Task: estimate the DFT (r2SCAN) result for Nb3TiSi2Sn2 (space group P3m1).
Answer: calculated bandgap 0.00 eV

Q: What does LAK give for Nb₂Ag₂MgBaO₈ (space group P3̄, #147)?
A: The electron band mass is 0.59 m0.

Task: estimate the HSE06+D3(BJ) result for C9H6FeO8 (space group P-1) (at 0.5 GPa) (remark: without LO-TO splitting).
Answer: ω_max(Γ) 3213 cm⁻¹

Q: What does DFT (PBEsol) give for BiPu₄N₃ (space group Pm3̄m, #221)?
A: The mean atomic volume is 19.7 Å³ per atom.

Q: What does PET-OMAD-S (machine-learned potential) give for MgCd₄STe₄ (space group R3m, #160)?
A: The G_Hill is 12.84 GPa, the Young's modulus (Voigt–Reuss–Hill average) is 34.90 GPa, the elastic modulus C11 is 61.63 GPa, the elastic modulus C12 is 31.28 GPa, the elastic modulus C13 is 29.25 GPa and the elastic modulus C33 is 68.02 GPa.

Q: What does DFT (r2SCAN) give for VRb₃CO₈ (space group Cm, #8)?
A: The formation energy per atom is -1.83 eV/atom.

Q: What does TASK give for La2Ir4GaPb3 (space group P-4m2)?
A: The N(E) within ~0.2 eV of E_F is 0.505 states/eV per atom.

Task: estimate the LAK result for Hf₃MgN₄ (space group I4/mmm, #139).
Answer: N(E) within ~0.2 eV of E_F 0.191 states/eV per atom